DFT results

- SiH2I2* → SiHI2* + H* on the Ni-terminated (100) surface of δ-Ni2Si (b < a < c setting) with 2.9 PF3/nm² preadsorbed, lateral cell area: 1.05 nm²: harmonic transition-state theory on r²SCAN+rVV10//rev-vdW-DF2 (remark: the same calculation in rev-vdW-DF2 missed its lab check on clean surfaces' barriers; the layer rearranges into a higher form than its reference, and a lower one may exist) log10 of the backward rate constant in s⁻¹ (300 °C, per site at unit coverages) 10.0, log10 of the reaction probability per collision from the gas (300 °C, if the layer doesn't block it) 0.0